First-principles data

Bi$_{2}$Sc$_{3}$ in P4/m, No. 83 by r2SCAN+rVV10 -> ΔH$_{f}$ -0.72 eV atom⁻¹
V4Cr2Si3C3 in C2/c by r2SCAN meta-GGA -> ΔH$_{f}$ -0.42 eV atom⁻¹
PuK$_{2}$I$_{4}$Br$_{2}$ in C2/m, No. 12 by r2SCAN+U -> ΔH$_{f}$ -1.52 eV atom⁻¹
Zr$_{3}$Hf$_{2}$Sc$_{2}$ in C2/m, No. 12 by r2SCAN meta-GGA -> ΔH$_{f}$ 0.05 eV atom⁻¹
SnNb$_{2}$Ti in P4/mmm, No. 123 by r2SCAN meta-GGA -> ΔH$_{f}$ -0.24 eV atom⁻¹
CdTlKCl$_{6}$ in P312, No. 149 by r2SCAN+rVV10 -> ΔH$_{f}$ -1.42 eV atom⁻¹
In$_{2}$Ba$_{2}$Ge in C2/m, No. 12 by r2SCAN meta-GGA -> ΔH$_{f}$ -0.60 eV atom⁻¹
In$_{2}$ScY$_{4}$ in R$\bar{3}$m, No. 166 by r2SCAN meta-GGA -> ΔH$_{f}$ -0.33 eV atom⁻¹
Pb$_{2}$SrBr$_{6}$ in C2/m, No. 12 by r2SCAN+rVV10 -> ΔH$_{f}$ -1.48 eV atom⁻¹
HfUN$_{2}$ in R$\bar{3}$m, No. 166 by r2SCAN meta-GGA -> ΔH$_{f}$ -1.79 eV atom⁻¹
C$_{8}$H$_{11}$NO$_{2}$S in P$\bar{1}$, No. 2 by r2SCAN+rVV10 -> ΔH$_{f}$ -0.23 eV atom⁻¹
V$_{4}$YEu$_{3}$O$_{16}$ in C222, No. 21 by r2SCAN meta-GGA -> ΔH$_{f}$ -3.06 eV atom⁻¹
SnAs2Te4 in R-3m by r2SCAN+rVV10 -> ΔH$_{f}$ -0.06 eV atom⁻¹
AgCuCs$_{4}$As$_{2}$ in C2/m, No. 12 by r2SCAN+rVV10 -> ΔH$_{f}$ -0.47 eV atom⁻¹
Y8RuIn2 in C2/m by r2SCAN meta-GGA -> ΔH$_{f}$ -0.33 eV atom⁻¹
Zn3AsICl2 in Pm by r2SCAN+rVV10 -> ΔH$_{f}$ -0.81 eV atom⁻¹